Calculated properties

MnIr3Al2 [P-3m1], spins parallel; DFT (PBEsol); magnetization M: 0.67 μ_B/atom
tetragonal Mg<sub>3</sub>MnN<sub>2</sub>O [P4/mmm]; r²SCAN+SOC; magnetization M: 0.45 μ_B/atom
rhombohedral Mn<sub>2</sub>Fe<sub>2</sub>Co<sub>3</sub> [R3m]; DFT (PBEsol); magnetization M: 1.20 μ_B/atom
rhombohedral Ir<sub>3</sub>Ni [R-3m]; DFT (PBEsol); magnetization M: 0.03 μ_B/atom
rhombohedral Co<sub>2</sub>Pt<sub>2</sub>Ni<sub>3</sub> [R3m]; GAM; magnetization M: 0.91 μ_B/atom
trigonal Gd<sub>2</sub>CN<sub>2</sub>O<sub>2</sub> [P-3m1], +0.8% equibiaxial strain in (0001); vdW-DF2; magnetization M: 2.00 μ_B/atom
Sc4TiCd5 [P4/mmm], -1% biaxial strain in the (110) plane; HSE06 hybrid DFT; magnetization M: 0.14 μ_B/atom
tetragonal TiMnIrRu [P4/nmm]; HSE03; magnetization M: 1.07 μ_B/atom
Tm3PbB [Pm-3m]; DFT (PBEsol); magnetization M: 0.95 μ_B/atom
CrCo5 [Cmmm]; r2SCAN meta-GGA; magnetization M: 1.48 μ_B/atom
tetragonal Co<sub>2</sub>Pt<sub>2</sub>PdNi [P4mm]; r2SCAN meta-GGA; magnetization M: 1.01 μ_B/atom
MnFe3Ni8 [Fmmm], +4.5% shear strain between [001] and [010]; WC; magnetization M: 1.35 μ_B/atom
NiSnCl6 [R-3]; DFT (PBEsol); magnetization M: 0.25 μ_B/atom
Na2ZnMnCl6 [R3], on the lattice of Na2CdMnCl6; DD-r²SCANH; magnetization M: 0.50 μ_B/atom
NbCo2Si [Fm-3m]; vdW-DF2; magnetization M: 0.45 μ_B/atom
cubic TiTaFeCo [F-43m]; r²SCAN+SOC; magnetization M: 0.47 μ_B/atom
orthorhombic Co<sub>2</sub>Ag<sub>3</sub>Cu<sub>3</sub> [Amm2], [010], [001] shear strain component = +4.5%; HSE06 hybrid DFT; magnetization M: 0.53 μ_B/atom
trigonal Sc<sub>2</sub>MnRh<sub>3</sub> [P-3m1]; SCAN; magnetization M: 0.78 μ_B/atom
tetragonal TiNiCo<sub>2</sub> [P4/mmm]; LAK (remark: doubtful); magnetization M: 0.45 μ_B/atom
monoclinic RhSeSO<sub>8</sub> [Cm]; B3LYP; magnetization M: 0.09 μ_B/atom
orthorhombic FeSnPb [Ima2], ↑↓↑↓ spin stacking of (001) planes; HSE06 hybrid DFT; magnetization M: 0.00 μ_B/atom
orthorhombic MnFe<sub>14</sub>Al [Cmmm], +1.5% [001] uniaxial strain; DFT (PBEsol); magnetization M: 1.90 μ_B/atom
trigonal RbCoBiCl<sub>6</sub> [P312], FM; DFT-LDA; magnetization M: 0.33 μ_B/atom
orthorhombic Mn<sub>2</sub>Fe<sub>3</sub>Pt<sub>2</sub>Ni [Pmm2], at 3 gigapascals; HSE06 hybrid DFT (remark: not the ground state; doubtful: it relaxed to a cell whose proportions differ from the given one's by over 8%); magnetization M: 2.48 μ_B/atom
tetragonal FeCo<sub>7</sub> [P4/mmm]; rMS-RPBEl; magnetization M: 1.88 μ_B/atom
hexagonal Pd<sub>3</sub>Ni<sub>13</sub> [P-6m2], at 10 gigapascals; r2SCAN meta-GGA; magnetization M: 0.68 μ_B/atom
tetragonal MnFeGe<sub>2</sub> [P4/mmm], P4/mmm ordering, 67% unlike pairs; BEEF-vdW; magnetization M: 0.17 μ_B/atom
trigonal Pb<sub>3</sub>HfTiMnO<sub>9</sub> [P3m1]; DD-r²SCANH; magnetization M: 0.20 μ_B/atom
tetragonal TaMoCo<sub>4</sub>Al<sub>2</sub> [P4/mmm], +1.5% equibiaxial strain in (001); r2SCAN meta-GGA; magnetization M: 0.62 μ_B/atom
hematite (Fe<sub>2</sub>O<sub>3</sub>); WC; magnetization M: 1.43 μ_B/atom [measured: saturation moment per atom = 0.002 μB (α (hematite), in a saturating field, along perpendicular to [111], weak ferromagnetic moment of canted antiferromagnet)]
orthorhombic CoRh [Pnma], using the CoNi cell parameters; r2SCAN meta-GGA; magnetization M: 1.12 μ_B/atom
cubic SrMnIn<sub>3</sub> [Pm-3m]; N12-SX; magnetization M: 0.00 μ_B/atom